Be13C5N2 [C2]
functional: r²SCAN
magnetic moment per atom: 0.00 μB/atom

Al4 O6 Sr1 [P3̄1c]
functional: HSE06
calculated minimum direct energy gap: 4.28 eV

Be32 Ni1 Te32 [R3m]
functional: r²SCAN
formation energy: -0.43 eV per atom

C4 Hf5 S2 [P3̄m1]
functional: r²SCAN
calculated electronic band gap: 0.00 eV

coesite (SiO2) [C2/c]
functional: DD-r²SCANH
calculated electronic band gap: 10.25 eV
observed: SiO2 (phase not stated): band gap 9.0 eV (300 K)

Ba1 Hf1 Se3 [Cmcm]
functional: r²SCAN+rVV10
calculated electronic band gap: 0.57 eV

Na1 S3 Y2 [P3̄m1], (011̄3) face
functional: r²SCAN
work function φ: 2.47 eV

Ni2NbIn [Fm-3m]
functional: r²SCAN
shear modulus: 58 GPa
modulus of elasticity in tension: 157 GPa

Ba16 O20 Ru3 [Immm]
functional: r²SCAN
atomic volume: 19.2 Å3/atom

Na2LiBa4AgTe4F4 [P222]
functional: HSE06
calculated minimum direct energy gap: 3.27 eV
bandgap calculated with spin–orbit coupling (SOC): 3.03 eV

Mn2B [P-1], (001) surface, slab: large
functional: r²SCAN
H adsorption energy (r2SCAN): -0.31 eV
Cl adsorption energy (r2SCAN): -1.41 eV
hydrogen adsorption energy minus chlorine adsorption energy with the r2SCAN meta-GGA functional: 1.10 eV

Be1 Te2 Zn1 [Pna2₁]
functional: HSE06
magnetic moment per atom: 0.00 μB/atom

Ca1 O3 Os1 [Pnma], (012) face
functional: r²SCAN
E_surf: 1.35 J/m²

Ti3Nb2N6 [Cmmm]
functional: r²SCAN
magnetic moment per atom: 0.00 μB/atom

Hf3 S1 Te1 [P4/nmm], (001) face
functional: r²SCAN+D4
work function φ: 3.98 eV

As1 Os3 Ti2 [P3̄m1]
functional: r²SCAN
magnetic moment per atom: 0.00 μB/atom

Sc5As3 [Pnma]
functional: r²SCAN
shear modulus: 50 GPa
modulus of elasticity in tension: 126 GPa

Na25 Nb7 O32 Zr1 [P1]
functional: r²SCAN
density ρ: 3.83 g/cm^3
decomposition energy (negative if stable): 16 meV per atom
cohesive energy E_c: 5.00 eV per atom

Cu2 Ni9 Ru1 [P3̄m1]
functional: r²SCAN
maximum on-site magnetic moment: 1.30 μB
spontaneous magnetization: 0.64 T
magnitude of the spin polarization at the Fermi level: 46 %
magnetic energy difference ΔE = E_other − E_FM (lowest-energy other order): 28 meV per magnetic atom

Al15 Lu17 O48 [P1̄]
functional: r²SCAN
magnetic moment per atom: 0.00 μB/atom

perovskite SrHfS₃ [Pnma]
functional: r²SCAN+rVV10
shear modulus: 44 GPa
modulus of elasticity in tension: 111 GPa

Ca7 Li1 O12 V4 [P3m1]
functional: HSE06, of the electrons alone, at long wavelengths
refractive index (RI): 2.000
n_max − n_min: 0.031

Bi1 Na1 S2 [C2/c]
functional: r²SCAN+rVV10
density ρ: 5.24 g/cm^3
decomposition energy (negative if stable): 19 meV per atom
cohesive energy E_c: 3.33 eV per atom

Ag1 Al17 Ba7 Se32 [P1]
functional: HSE06
bandgap calculated with spin–orbit coupling (SOC): 2.65 eV

As1 Cs9 Te3 [Pm3̄m]
functional: r²SCAN+rVV10
bulk modulus B_0: 13 GPa

Li2SrSiO4 [P3121]
functional: HSE06
formation energy: -2.77 eV per atom

NaAlGe2P4 [Pc]
functional: r²SCAN
density ρ: 3.02 g/cm^3
decomposition energy (negative if stable): 140 meV per atom
cohesive energy E_c: 3.48 eV per atom

Co2 Ga4 O9 [C2/m]
functional: r²SCAN+U
formation energy: -1.82 eV per atom

Ga1 O6 V1 Y2 [P2₁/c], (211̄) face, slab: large
functional: the study of adsorption in HSE06 (starting from r²SCAN's structures)
H adsorption energy (HSE06): -0.19 eV

Y3Hf2N5 [P63/mmc]
functional: r²SCAN
atomic volume: 13.4 Å3/atom

GeB31P32 [P-43m]
functional: r²SCAN+rVV10
density ρ: 3.07 g/cm^3
decomposition energy (negative if stable): 35 meV per atom
cohesive energy E_c: 5.33 eV per atom
DOS at E_F: 0.08 per eV per atom

Ge7As5 [Pbam]
functional: r²SCAN
magnetic moment per atom: 0.00 μB/atom